When (Nd, Al) co-substituted perovskite CaTiO₃ (1 Nd on Ca sites and 1 Al on Ti sites per 8 formula units) (one special quasirandom structure, stress-free, space group P1) is calculated with GGA-PBEsol (remark: not checked against measurements), the lowest optical phonon frequency at q = 0 (40-atom cell, no non-analytic correction) is 59 cm^-1 and the highest long-wavelength optical phonon frequency (40-atom cell, no longitudinal-transverse splitting) is 799 cm^-1.